Simulation summary

crystal  space group  system  method  remark  result
orthorhombic zinc tin nitride  Pna21, no. 33  -  HSE03  -  calculated band gap 1.15 eV
tetragonal Ti3Hf2C2N3  I4/mmm, no. 139  +2.4% biaxial strain in the (001) plane, other dimensions held  LAK  -  DOS near EF (about ±0.2 eV) 0.366 states/eV per atom; ΔE vs. the undeformed cell 22.56 meV/atom; mean biaxial stress (tension positive) 13.38 GPa
Mo6PbS8  R-3  -  DFT (LDA)  doubtful  DOS near EF (about ±0.4 eV) 0.472 states/eV per atom
tetragonal InSb5Al2N8  I-4m2, no. 119  -  PET-OMat-S (machine-learned potential)  -  lowest zone-center optical phonon frequency (negative if imaginary) -249.5 cm⁻¹
Ba2TiSnO6  P4/mmm  -  rev-vdW-DF2  -  calculated band gap 2.10 eV
Si3C5  P-43m  -  GFN1-xTB (tight binding)  -  atomic volume 9.7 A^3/atom
tetragonal TaSiC2  P-4m2, no. 115  -  DFT (PBE)  -  lowest zone-center optical phonon frequency (negative if imaginary) 193.3 cm⁻¹
orthorhombic MnFePtNi5  Imma, no. 74  -  DFT (PBE)  -  DOS near EF (about ±0.4 eV) 0.814 states/eV per atom; spin polarization ratio near the Fermi energy -28.55 %; maximum local spin moment 3.439 Bohr magnetons; energy relative to the ordered Amm2 structure -0.670 meV/atom
Fe2Co3  I4/mmm  -  DFT (PBE)  -  DOS near EF (about ±0.2 eV) 0.690 states/eV per atom; spin polarization ratio near the Fermi energy -58.54 %; maximum local spin moment 2.723 Bohr magnetons
rhombohedral Al2AsSb  R3m, no. 160  +2% uniaxial strain along [11-20]  SevenNet-0 (machine-learned potential)  -  atomic volume 26.8 A^3/atom
monoclinic VTaSi4  C2/m, no. 12  -  SCAN  doubtful: the average over energy may be far from the value at the Fermi level itself, and can even change the other way  DOS near EF (about ±0.2 eV) 0.320 states/eV per atom
MnFeNi6  P4/mmm  -  DFT (LDA)  -  DOS near EF (about ±0.2 eV) 0.866 states/eV per atom; spin polarization ratio near the Fermi energy -15.58 %; maximum local spin moment 2.826 Bohr magnetons
orthorhombic GeSiCSn  Pmm2, no. 25  at 10 GPa  TPSS  -  DOS near EF (about ±0.2 eV) 0.234 states/eV per atom; average Fermi velocity 8.993 10⁵ m/s
monoclinic SnTiWTe6  Cm, no. 8  -  DFT (PBE)  -  DOS near EF (about ±0.2 eV) 0.506 states/eV per atom
GeSiO4  Cmmm  +1.2% uniaxial strain along [100]  rigid-ion Morse (force field)  -  atomic volume 8.9 A^3/atom
Pb2Si3C3Sn2  R3m  -  rev-vdW-DF2  -  lattice parameter a 3.250 Å; c-axis length 62.64 Å; mass per unit volume 6.712 g/cm³; average distance from each atom to its closest neighbor 2.154 Å